DFT results

Compound, Symmetry, Theory, Remark, "Theoretical gap between occupied and unoccupied bands at the sampled k-points (may overestimate the band gap, reported as 0 below 0.1 eV) [eV]"
Ga2MnNiSc, P4/nmm, DFT-PBE, -, 0.00
AgMnMo2O8, P2/c, PBE+U, -, 0.48
CaHoCo2Si4, Immm, DFT-PBE, 4f levels left out, 0.00
Na2O9RbV3, P-1, DFT-r2SCAN, -, 3.14
Co4CuP8Y4, Amm2, DFT-PBE, -, 0.00
CsInO7V2, P2/c, PBE+U, -, 2.52
Fe4Li3O8Sn, P-1, DFT-r2SCAN, -, 0.00
Mn3O8SiSn3, Cmc21, PBE+U, -, 0.68